Calculated properties

When the reaction PH3(g) + H* → PH2* + H2(g) (exchange with a surface group; the two bonds swap partners) at a surface Si atom on H-covered Si(001)-2×1, strained by −1.5% in its plane (2.29 nm² cell) is calculated with ωB97M-V//r2SCAN+rVV10 (remark: not checked against measurements), the activation energy from the adsorbed state is 2.57 eV, the ETS − E(separated reactants) is 2.31 eV, the barrier for the back reaction of the adsorbed products is 2.57 eV and the effective energy barrier including the desorption step (largest climb from any state to any later state) is 2.57 eV.
We ran RPBE//r2SCAN+rVV10 on the etch step (*Si)SiF3 + HF(g) → *SiH + SiF4(g) (HF breaking the last Si-Si back bond; once the site has reacted with 2 HF) on Si0.5Ge0.5(100)(2×1) with two H per dimer (one on each atom) (Si–F = 1.58/1.59/1.59 Å and Si–Si = 2.33 Å at the reacting Si before scission of its 2.33 Å bond, 1.22 nm² supercell) (remark: r2SCAN+rVV10 missed its lab check on barriers; one random arrangement of the alloy) and found that its activation energy from the adsorbed state is 1.54 eV and its energy of the transition state with respect to the infinitely separated reactants is 1.52 eV.
We ran optB88-vdW//r2SCAN+rVV10 on the reaction BuCCH → C6H9* + H* (by C-H scission, with the H going to the surface's N; BuCCH = 1-hexyne) on TiN(100) (clean surface) (simulation cell cross-section 1.16 nm²) (remark: r2SCAN+rVV10 missed its lab check on barriers) and found that its activation barrier from the adsorbed state is 1.07 eV and its energy of the transition state with respect to the separated reactants is 0.07 eV.
When the ligand transfer O* + MoF6 → O-MoF5* + F*, which hands F to a top Al atom (originally bonded to 3 O) on bare α-Al2O3(0001) (1.37 nm² cell) is calculated with rev-vdW-DF2//r2SCAN+rVV10 (remark: not checked against measurements), the activation energy from the adsorbed state is 0.00 eV, the ETS − E_separated reactants is -2.05 eV and the Ea,overall (largest rise from any state to a later one) is 0.00 eV.
We ran r2SCAN+rVV10 on the reaction 2 N (adatoms) → N2(g) (desorption of a group V dimer) at two adatoms in neighbouring hollows (bare N and bare N) on clean GaN(0001) with N adatoms (not counting the cost of moving one adatom there from the 2×2 pattern, 1.05 nm² cell) (remark: not checked against measurements; a spin crossing wasn't calculated; its electronic state is in doubt) and found that its Ea is 2.64 eV.
We ran PBE0-D3(BJ) on r2SCAN+rVV10 geometries on the reaction Si-O + H2S → Si-SH + H-O of one molecule with one Si-O bond in SiO2 in the amorphous state (bond with min. ETS among those tested) (remark: barely checked against measurements; a learned potential made the glass; probably about 0.2 eV too low, to judge by coupled cluster on molecules) and found that its ΔE‡ relative to the molecule's lowest minimum beside the bond is 1.38 eV.
We ran HSE06-D3(BJ)//r2SCAN+rVV10 on the reaction Cl* + H* → HCl(g) (recombinative desorption) at the two atoms of one dimer (Ge-Cl and Ge-H) on H-terminated Ge0.875Sn0.125(001)-(2×1) apart from the reaction site, pseudomorphically strained to Ge (−1.9%) (periodic surface cell, 2.56 nm²) (remark: r2SCAN+rVV10 missed its lab check on barriers; one random arrangement of the alloy) and found that its Ea is 1.75 eV, its barrier for the back reaction of the adsorbed products is 0.05 eV and its effective energy barrier including the desorption step (largest climb from any state to any later state) is 1.94 eV.
When the reaction Hf(OtBu)4 → Hf(OtBu)3* + OtBu* (Hf(OtBu)4 = tetrakis(tert-butoxo)hafnium) on bare ruthenium(0001) (simulation cell cross-section 1.57 nm²) is calculated with optB88-vdW//r2SCAN+rVV10 (remark: r2SCAN+rVV10 missed its lab check on barriers; a lower path may exist; crowded by its periodic images; the saddle may be that of another motion), the activation barrier from the adsorbed state is 0.45 eV and the energy of the transition state with respect to the separated reactants is -1.93 eV.
When the reaction OH* + aniline → NHPh* + H2O on amorphous TiO2 film surface with an areal OH density of 4.1/nm² (simulation cell cross-section 1.46 nm²) is calculated with rev-vdW-DF2//r2SCAN+rVV10 (remark: r2SCAN+rVV10 missed its lab check on barriers; one patch of a glass that a learned potential made), the activation barrier from the adsorbed state is 1.05 eV and the energy of the transition state with respect to the separated reactants is -0.07 eV.
We ran r2SCAN+rVV10 on the reaction GeH4(g) → GeH3* + H* (dissociative adsorption) at the two atoms of one dimer (bare Ge and bare Ge) on clean Ge(001)-2×1, strained by −3.0% in its plane (2.41 nm² cell) (remark: this method missed its lab check on barriers) and found that its activation energy from the adsorbed state is 0.66 eV, its ETS − E(separated reactants) is 0.29 eV, its reverse barrier is 1.95 eV and its Ea,overall (largest energy increase from any state to a later one) is 0.66 eV.
We ran r2SCAN+rVV10 on the etch step HF(g) → F (on 3 Mo) + H (on 3 Mo) (HF breaking its H-F bond) on adsorbate-free Mo(110) (1.12 nm^2 surface supercell) (remark: not checked against measurements) and found that its activation energy from the adsorbed state is 0.12 eV, its ETS − E_separated reactants is -0.29 eV and its reverse barrier is 1.98 eV.
When the reaction HfCp(NMe2)3 → Hf(C5H5)(NMe2)2* + NMe2* (HfCp(NMe2)3 = (cyclopentadienyl)tris(dimethylamido)hafnium) on bare Cu(111) (0.88 nm² cell) is calculated with rev-vdW-DF2//r2SCAN+rVV10 (remark: r2SCAN+rVV10 missed its lab check on barriers; crowded by its periodic images), the activation barrier from the adsorbed state is 0.60 eV and the energy of the transition state with respect to the separated reactants is -0.19 eV.
We ran r2SCAN+rVV10 on the etch step (*N)2SiF2 + HF(g) → (*N)SiF3 + *NH (HF breaking the Si-N back bond; once the site has reacted with 1 HF) on amorphous Si3N4 with NH2 and NH surface densities of 4.3 and 4.3 nm⁻² (fourfold-coordinated Si, initially 1.59/1.61 Å from its F neighbors and 1.73/1.75 Å from its N neighbors, 1.73 Å bond dissociates, 1.16 nm² simulation cell) (remark: this method missed its lab check on barriers; its edge-sharing tetrahedra may be unusually reactive; one patch of a glass that a learned potential made; one site of one small amorphous model; the surface is metastable, as it has a lower form) and found that its activation energy from the adsorbed state is 1.22 eV, its energy of the transition state with respect to the infinitely separated reactants is 0.74 eV and its reverse barrier is 0.96 eV.
We ran r2SCAN+rVV10 on the reaction C3H8(g) → CH(CH3)2* + H* (dissociative adsorption) at two neighbouring top atoms (bare C and bare C) on otherwise H-covered 4H-SiC(000-1) (0.98 nm² cell) (remark: this method missed its lab check on barriers; a lower path may exist; a spin crossing wasn't calculated) and found that its activation energy from the adsorbed state is 0.44 eV, its ETS − E(separated reactants) is 0.13 eV, its reverse barrier is 3.04 eV and its Ea,overall (largest energy increase from any state to a later one) is 0.44 eV.
We ran r2SCAN+rVV10 on the reaction Si (adatom) + Sb (top layer) → Si (top layer) + Sb (adatom) (an adatom's exchange into the top layer) on clean Si(001)-2×1, with its top layer of Sb (2.36 nm² cell) (remark: not checked against measurements) and found that its Ea is 0.69 eV and its reverse barrier is 1.03 eV.
We ran HSE06-D3(BJ)//r2SCAN+rVV10 on the reaction MoO2Cl* + H2 → MoHOCl(OH)* on a-Ta2O5 (4.7 OH/nm²) bearing O-MoO2Cl* from O-H* + MoO2Cl2 → O-MoO2Cl* + HCl (simulation cell cross-section 1.27 nm²) (remark: not checked against measurements; one patch of a glass that a learned potential made; the adsorbed and transition states count from slightly different forms of the surface; the precursor's own reaction is doubtful; the reference surface relaxed to a lower form; the slab has a lower form) and found that its activation barrier from the adsorbed state is 1.57 eV.